Calculated properties

Compound, System, Method, Number of surviving O vacancies, Number of surviving Si vacancies, "Number of displaced atoms remaining (interstitial, off-site or antisite)", N_repl (same-species replacements), Final distance of the primary recoil atom from its original lattice site [angstrom]
SiO2, "PKA on the O sublattice, α-quartz form, 0 K, 180-atom system, one knock-on event transferring 13.1 eV in the [-0.78 1 -0.22 -0.16] direction to an atom with 2 bonded Si neighbours, aimed 89° away from one, initial line of flight missing the O site 3.5 Å ahead by 0.8 Å", r2SCAN molecular dynamics, 1, 0.00, 3, 0.00, 3.2